4H-zinc(II) sulfide | DFT (PBE) | hole effective mass (harmonic mean over directions) 0.411 mₑ; vs observed: ZnS (wurtzite, P63mc): hole mass = 0.6 m_e
monoclinic YGa₅N₆ (space group No. 12) | rev-vdW-DF2 (remark: doubtful) | hole effective mass (harmonic mean over directions) 0.644 mₑ
orthorhombic PbSO₄ (lead sulphate) (space group No. 31), lattice fixed to that of CdSO₄ | DFT (PBE) | hole effective mass (harmonic mean over directions) 0.671 mₑ
orthorhombic Cs₂Ge₂Cl₅Br (space group No. 65) | DFT (PBEsol) | hole effective mass (harmonic mean over directions) 0.055 mₑ
rhombohedral Cd₂BiTaO₆ (space group No. 148), -2% biaxial strain parallel to (0001) | LAK (remark: doubtful) | hole effective mass (harmonic mean over directions) 0.706 mₑ
BaSrZr2O6 (space group Amm2), +3% shear strain between [010] and [001] | DFT (PBE) (remark: doubtful) | hole effective mass (harmonic mean over directions) 1.505 mₑ
monoclinic MgZnSe₂ (space group No. 8), uniaxial strain ε = -2.4% along [001] | DFT-LDA | hole effective mass (harmonic mean over directions) 0.367 mₑ
rhombohedral SrAl₂HfO₆ (space group No. 155), 4 GPa | r2SCAN meta-GGA (remark: doubtful) | hole effective mass (harmonic mean over directions) 1.798 mₑ
sulvanite-type copper tantalum sulfide (space group No. 215) | DFT (PBE) | hole effective mass (harmonic mean over directions) 0.849 mₑ
cubic Si₃N₄ (silicon nitride) (space group No. 227), lattice fixed to that of Ge₃N₄ | DFT (PBE) (remark: doubtful) | hole effective mass (harmonic mean over directions) 0.819 mₑ
monoclinic AlB₇N₈ (space group No. 8) | PBE+D3(BJ) (remark: doubtful) | hole effective mass (harmonic mean over directions) 1.082 mₑ
high quartz (silicon dioxide), +0.75% biaxial strain parallel to (101̄0) | PBE+D3(BJ) (remark: doubtful) | hole effective mass (harmonic mean over directions) 2.843 mₑ
hexagonal SnC (tin carbide) (space group No. 186), uniaxial strain ε = +3% along [11̄00] | DFT (PBE) | hole effective mass (harmonic mean over directions) 0.146 mₑ | E_strained − E_unstrained 9.939 meV atom⁻¹ | axial stress under uniaxial loading (tensile positive) 6.507 GPa
rhombohedral Lu₄Ti₃O₁₂ (space group No. 148) | r2SCAN meta-GGA | hole effective mass (harmonic mean over directions) 0.966 mₑ
monoclinic HfPtS₄ (space group No. 10), (100)-plane biaxial strain: +1.5%, cell clamped out of plane | MS2 | hole effective mass (harmonic mean over directions) 0.759 mₑ
rutile-type magnesium hydride | vdW-DF-C09 | hole effective mass (harmonic mean over directions) 0.962 mₑ